Calculations on dissociative electron capture by gaseous SnH(NH<sub>2</sub>)<sub>2</sub> to form the SnH(NH<sub>2</sub>)⁻ anion and neutral NH<sub>2</sub> with r²SCAN-D4//ωB97X-D3(BJ) (remark: not checked against measurements) yield an E<sub>th</sub> (thermochemical, 0 K) of 0.98 eV.

Calculations on electron-impact ion-pair formation from gas-phase GaO(OH) giving Ga(OH)⁺ and O⁻ with B2GP-PLYP-D3(BJ)//ωB97X-D3(BJ) (remark: not checked against measurements) yield an E<sub>th</sub> (thermochemical, 0 K) of 11.47 eV.

Calculations on dissociative electron capture by gaseous Ta(NH<sub>2</sub>)<sub>4</sub> to form the Ta(NH<sub>2</sub>)<sub>3</sub>⁻ anion and neutral NH<sub>2</sub> with r²SCAN-D4//ωB97X-D3(BJ) (remark: not checked against measurements) yield an E<sub>th</sub> (thermochemical, 0 K) of 3.89 eV.

With PBE0-D3(BJ)//ωB97X-D3(BJ), we obtain for dissociative electron ionisation of isolated As(SH)<sub>2</sub> (products: As(SH), SH⁺, 2 e⁻) (remark: not checked against measurements) an E<sub>th</sub> (thermochemical, 0 K) of 12.95 eV.

With ωB97M-V//ωB97X-D3(BJ), we obtain for the gas-phase dissociative ionization e⁻ + TiF2(NMe2)2 → TiF2(NMe2) + NMe2⁺ + 2 e⁻ (remark: not checked against measurements; a ground state's spin is unsure; the ion is taken intact, though it has a lower isomer) an E<sub>th</sub> (thermochemical, 0 K) of 11.83 eV.

With PBE0-D3(BJ)//ωB97X-D3(BJ), we obtain for the gas-phase dissociative electron attachment e⁻ + RhHCl → RhCl⁻ + H (remark: not checked against measurements) an E<sub>th</sub> (thermochemical, 0 K) of 0.95 eV.

Calculations on the gas-phase dissociative ionization e⁻ + NiH(dmap) → Ni(dmap)⁺ + H + 2 e⁻ (dmap: 1-dimethylamino-2-propoxo) with PBE0-D3(BJ)//ωB97X-D3(BJ) (remark: not checked against measurements) yield an E<sub>th</sub> (thermochemical, 0 K) of 9.07 eV.

Calculations on the C<sub>2</sub>F<sub>5</sub> + Br⁻ channel of DEA to gaseous C<sub>2</sub>F<sub>5</sub>Br (parent molecule: bromopentafluoroethane) with ωB97M-V//ωB97X-D3(BJ) (remark: not checked against measurements) yield an E<sub>th</sub> (thermochemical, 0 K) of -0.34 eV.

Calculations on the gas-phase dissociative electron attachment e⁻ + SiH3(iPr) → SiH2(iPr) + H⁻ with PBE0-D3(BJ)//ωB97X-D3(BJ) (remark: not checked against measurements) yield an E<sub>th</sub> (thermochemical, 0 K) of 3.14 eV.

Calculations on the gas-phase dissociative ionization e⁻ + AlH(SMe) → AlH + SMe⁺ + 2 e⁻ with CCSD(T)//ωB97X-D3(BJ) (remark: not checked against measurements) yield an E<sub>th</sub> (thermochemical, 0 K) of 11.58 eV.

Calculations on the gas-phase EI fragmentation pathway ZnCl(OSiH<sub>3</sub>) + e⁻ → [ZnCl]⁺ + SiH<sub>3</sub>O + 2e⁻ with ωB97M-V//ωB97X-D3(BJ) (remark: not checked against measurements) yield an E<sub>th</sub> (thermochemical, 0 K) of 13.22 eV.

With PBE0-D3(BJ)//ωB97X-D3(BJ), we obtain for the gas-phase dissociative electron attachment e⁻ + GeCl3(OiPr) → GeCl3⁻ + OiPr (remark: not checked against measurements) an E<sub>th</sub> (thermochemical, 0 K) of -0.23 eV.

Calculations on the gas-phase dissociative ionization e⁻ + c-C4H6F2 → C4H6F⁺ (SMILES F[C]1CCC1) + F + 2 e⁻ (parent molecule: 1,1-difluorocyclobutane) with PBE0-D3(BJ)//ωB97X-D3(BJ) yield an E<sub>th</sub> (thermochemical, 0 K) of 12.18 eV.

Calculations on the ionizing collision of an electron with a free CH<sub>3</sub>CF<sub>2</sub>CH<sub>3</sub> molecule producing CH<sub>3</sub>CFCH<sub>3</sub> + F⁺ + 2e (parent molecule: 2,2-difluoropropane) with B2GP-PLYP-D3(BJ)//ωB97X-D3(BJ) (remark: this method's mean absolute error is over its lab check's limit) yield an E<sub>th</sub> (thermochemical, 0 K) of 22.48 eV.

Calculations on the gas-phase ion-pair formation e⁻ + CF3C≡CH → CF3⁺ + C2H⁻ + e⁻ (parent molecule: 3,3,3-trifluoropropyne) with B2GP-PLYP-D3(BJ)//ωB97X-D3(BJ) (remark: not checked against measurements) yield an E<sub>th</sub> (thermochemical, 0 K) of 11.43 eV.

Calculations on the TiF<sub>2</sub> + F⁻ channel of DEA to gaseous TiF<sub>3</sub> with B2GP-PLYP-D3(BJ)//ωB97X-D3(BJ) (remark: not checked against measurements) yield an E<sub>th</sub> (thermochemical, 0 K) of 2.96 eV.

Calculations on the gas-phase dissociative ionization e⁻ + SiF3(OiPr) → SiF3⁺ + OiPr + 2 e⁻ with B2GP-PLYP-D3(BJ)//ωB97X-D3(BJ) (remark: not checked against measurements) yield an E<sub>th</sub> (thermochemical, 0 K) of 14.58 eV.

Calculations on the gas-phase dissociative ionization e⁻ + SbH2(OEt) → SbH(OEt)⁺ + H + 2 e⁻ with PBE0-D3(BJ)//ωB97X-D3(BJ) (remark: not checked against measurements) yield an E<sub>th</sub> (thermochemical, 0 K) of 10.29 eV.

Calculations on the gas-phase ion-pair formation e⁻ + SnH2(thf) → SnH2⁻ + THF⁺ + e⁻ (thf: tetrahydrofuran) with B2GP-PLYP-D3(BJ)//ωB97X-D3(BJ) (remark: not checked against measurements) yield an E<sub>th</sub> (thermochemical, 0 K) of 8.97 eV.

With CCSD(T)//ωB97X-D3(BJ), we obtain for the gas-phase ion-pair formation e⁻ + n-C5H12 → CH3CH2CH2CH2CH2⁺ (rearranged) + H⁻ + e⁻ (parent molecule: pentane) (remark: not checked against measurements) an E<sub>th</sub> (thermochemical, 0 K) of 10.55 eV.

Calculations on dissociative electron capture by gaseous NiCl(OH) to form the NiCl⁻ anion and neutral OH with CCSD(T)//ωB97X-D3(BJ) (remark: not checked against measurements; a ground state's spin is unsure) yield an E<sub>th</sub> (thermochemical, 0 K) of 2.54 eV.

With r²SCAN-D4//ωB97X-D3(BJ), we obtain for the gas-phase dissociative ionization e⁻ + GaHEt → GaEt + H⁺ + 2 e⁻ (remark: not checked against measurements) an E<sub>th</sub> (thermochemical, 0 K) of 15.43 eV.

With B2GP-PLYP-D3(BJ)//ωB97X-D3(BJ), we obtain for the gas-phase dissociative ionization e⁻ + ZnCpMe → ZnCp + CH3⁺ + 2 e⁻ (remark: not checked against measurements) an E<sub>th</sub> (thermochemical, 0 K) of 12.75 eV.

Calculations on the gas-phase dissociative ionization e⁻ + InCl2(NiPr2) → InCl(NiPr2)⁺ + Cl + 2 e⁻ with PBE0-D3(BJ)//ωB97X-D3(BJ) (remark: not checked against measurements) yield an E<sub>th</sub> (thermochemical, 0 K) of 10.37 eV.